Formula & System & Method & Remark & Result \\
\hline
Co(0001) with adsorbed CHCN & - & r²SCAN+rVV10//rev-vdW-DF2 & the same calculation in rev-vdW-DF2 missed its lab check & reaction energy to form it from the gases CH$_4$, NH$_3$ and H$_2$ 3.62 eV \\
CH$_3$CC adsorbed on the (111) facet of CoSi$_2$ with Si as the terminating layer & - & optB88-vdW//rev-vdW-DF2 & the same calculation in rev-vdW-DF2 missed its lab check & reaction energy of formation from gaseous CH$_4$ and gaseous H$_2$ 3.64 eV \\
Ir(CH3C(O)CHC(CH2)O)(acac) adsorbed on Si-terminated IrSi(011) (axes b < a < c) & acac: acetylacetonate & RPBE//rev-vdW-DF2 & the same calculation in rev-vdW-DF2 missed its lab check & E$_{form}$ using solid Ir and CH$_4$, H$_2$O and H$_2$ gases as references 13.18 eV \\
atomic Al adsorbed on Al-terminated RuAl(100) & - & RPBE//rev-vdW-DF2 & the same calculation in rev-vdW-DF2 missed its lab check & formation energy relative to Al(s) 0.73 eV \\
star-C4 adsorbed on Ni/Si-terminated NiSi(111) & star-C4: three bare carbon atoms around a fourth & RPBE//rev-vdW-DF2 & the same calculation in rev-vdW-DF2 missed its lab check; the surface itself rearranges & reaction energy of formation from gaseous CH$_4$ and gaseous H$_2$ 9.29 eV \\
an O vacancy near the interface of monoclinic HfO2(001) on amorphous SiO2 & 1.5 Å into the monoclinic HfO2 from interface 1, at a site bonded to 3 Hf, Fermi level at the VBM of monoclinic HfO2, against O2 molecules & r2SCAN meta-GGA & one site in one model; not checked against measurements & E$_{form}$(q = +2) 1.26 eV; E$_{form}$(q = +1) 3.85 eV; E$_{form}$(q = 0) 7.12 eV; E$_{form}$(q = -1) 11.73 eV; E$_{form}$(q = -2) 16.77 eV \\
CHCC on the mixed aluminum/scandium-terminated Al$_3$Sc (111) surface & - & optB88-vdW//rev-vdW-DF2 & the same calculation in rev-vdW-DF2 missed its lab check & reaction energy of formation from gaseous CH$_4$ and gaseous H$_2$ 4.07 eV \\
NH adsorbed on Mo(110) precovered with 7.1 NH per nm² & 1.12 nm² cell & r²SCAN+rVV10//rev-vdW-DF2 & the same calculation in rev-vdW-DF2 missed its lab check on clean surfaces; the layer rearranges into a higher form than its reference, and a lower one may exist; the layer has a lower arrangement that the search missed; the search may have missed a lower arrangement of the layer & reaction energy of formation from gaseous NH$_3$ and gaseous H$_2$ -1.04 eV; coverage-induced change in adsorption energy from the clean surface (positive if weaker) 0.47 eV \\
Mo$_2$N(001) slab (β phase, Mo/N termination) with CHNH adsorbed & - & RPBE//rev-vdW-DF2 & the same calculation in rev-vdW-DF2 missed its lab check & reaction energy to form it from the gases CH$_4$, NH$_3$ and H$_2$ 1.30 eV \\
interstitial fluorine in amorphous indium zinc oxide (In:Zn = 1:2) & fluoride site at q = -1, F–Zn bond lengths 2.00, 2.35 and 2.36 Å, E$_F$ at the CBM, referenced to ½F$_2$ & DD-PBE0 & a learned potential made the glass; not checked against measurements; one site in one model & E$_{form}$, charge state -1 -3.48 eV \\
O_i defect in amorphous In-Ga-Zn oxide, cation ratio In:Ga:Zn = 1:3:6 & at a site where it rests at charge 0 as a peroxide ion, with O bonded to Ga at 1.92 Å, Zn at 2.23 Å, and O bonded to Ga at 1.92 Å, Ga at 1.94 Å, Fermi level at the conduction band minimum, against ½O2 & HSE06 (relaxed in HSE06) & a learned potential made the glass; not checked against measurements, and a related check on crystals missed; one site in one model & E$_{form}$, charge state 0 1.12 eV; E$_{form}$, charge state -2 -1.42 eV \\
Ru(10$\bar{1}$5) with adsorbed CH$_3$CH$_2$CH$_2$ & - & rev-vdW-DF2 & this method missed its lab check & reaction energy of formation from gaseous CH$_4$ and gaseous H$_2$ 0.96 eV \\
one added water molecule (whole or as two hydroxyls) in amorphous In-Zn oxide (In:Zn = 1:1) & at a site beside a void where it rests at charge 0 as two hydroxyls, with O bonded to Zn at 1.95 Å, Zn at 2.12 Å, In at 2.15 Å, and O bonded to Zn at 2.01 Å, Zn at 2.14 Å, Zn at 2.23 Å, Fermi level at the conduction band minimum, against water vapour & r2SCAN meta-GGA & a learned potential made the glass; not checked against measurements, and a related check on crystals missed; without dispersion; one site in one model; includes a lasting rearrangement of the glass & E$_{form}$, charge state 0 -1.03 eV \\
SiIN(CH$_3$)$_2$ on Si-terminated TiSi(210) (b < c < a setting) & - & rev-vdW-DF2 & this method missed its lab check & formation energy, gas references CH$_4$, NH$_3$, SiH$_4$, HI and H$_2$ -0.91 eV \\
interstitial F in a-InGaZnO$_4$ at a reduced density of 5.24 g/cm³ & fluoride site at q = -1, F–In bond lengths 2.20, 2.30 and 2.60 Å, E$_F$ at the CBM, referenced to ½F$_2$ & DD-PBE0 & a learned potential made the glass; not checked against measurements; one site in one model & E$_{form}$, charge state -1 -3.81 eV \\
(N$_2$)_i in amorphous In–Ga–Zn–O (In:Ga:Zn = 4:1:1) & vs. gas-phase N$_2$, Fermi level set to the CB edge, site by a void, relaxed structure for q = 0: N$_2$ molecule, zero metal coordination on each N & r2SCAN meta-GGA & a learned potential made the glass; not checked against measurements; without dispersion; one site in one model & E$_{form}$, charge state 0 1.14 eV \\